Hf3Fe2In (P4/mmm), neutral Hf interstitial, 24-atom cell
functional: AM05
remark: doubtful
net spin moment of the cell: 0.044 μB
largest spin moment on one atom: 0.026 μB

MoWSe3Te (P-6m2), neutral point defect Te(W), 48-atom cell
functional: DFT-LDA
calculated gap between filled and empty levels: 0.000 eV

IrMoZrHf (F-43m), (110)-oriented surface, 11.5 Å film
functional: TASK
work function: 3.7 eV

In5AlSb6 (P-4m2), neutral Sb vacancy (site 3 of 3), 24-atom cell, from the pure elements
functional: MS0
remark: doubtful: it includes the strain energy of another functional's geometry
formation energy: 2.5 eV

Nb4Ti2N3 (Cm), point defect W(Nb) (site 3 of 3), 1 in 12
functional: MVS
density of states within about 0.4 eV of the Fermi level: 0.364 states/eV per atom

GaNb5Sb2 (C2/c), neutral point defect Sb(Ga), 32-atom cell
functional: hybrid DFT (HSE06)
density of states within about 0.4 eV of the Fermi level: 0.436 states/eV per atom

Ga2Zn2MgBa (P-3m1), (11-20)-oriented surface, 8.8 Å film
functional: DFT (r2SCAN)
mean distance to the nearest neighbour: 2.748 Å
distance between the film's outermost nuclei: 6.963 Å
shortest distance between two atoms: 2.504 Å

Sn3Pb4S4Se3 (Cm), neutral point defect V(Se) (site 2 of 3), 42-atom cell, from the pure elements
functional: r2SCAN+SOC
remark: doubtful: it includes the strain energy of another functional's geometry
formation energy: 2.0 eV

AuPd14Zr (P4/mmm), neutral point defect V(Pd) (site 1 of 5), 32-atom cell
functional: DFT (r2SCAN)
mean outward shift of the defect site's first shell of neighbours: -0.039 Å
largest shift of a host atom: 0.043 Å

MoMg3N4 (Pmn2_1), point defect Ga(Mg) (site 1 of 2), 1 in 12
functional: DFT (r2SCAN)
lattice constant a: 6.700 Å
lattice constant b: 5.800 Å
lattice constant c: 5.235 Å
mean distance from the doped site to its 4 nearest neighbours: 1.993 Å
change in volume per atom: -0.301 %

GaMg2Ge (P2_1/m), (010)-oriented surface, 7.9 Å film
functional: hybrid DFT (HSE06)
work function: 4.1 eV

Ga2InN3 (Pmn2_1)
functional: PET-MAD-S 1.6+D3(BJ) (machine-learned potential)
formation energy: -0.5 eV per atom

Al3Cu4W (P4/mmm), (110)-oriented surface, 7.8 Å film
functional: DFT (PBEsol)
density of states within about 0.2 eV of the Fermi level: 0.251 states/eV per atom

SnGeSe4 (P1)
functional: DFT (PBEsol)
mean distance from Sn to its 4 nearest neighbours: 2.552 Å

KBS2 (R-3c), Cs substituting for K, 1 in 6
functional: DFT (r2SCAN)
calculated widest gap near the Fermi level: 3.062 eV
calculated gap between filled and empty levels: 3.062 eV

TiCoNiCu (P4mm)
functional: EAM (force field)
elastic constant C11: 125.7 GPa
elastic constant C12: 134.6 GPa
elastic constant C13: 116.0 GPa
elastic constant C33: 150.0 GPa
elastic constant C44: 84.90 GPa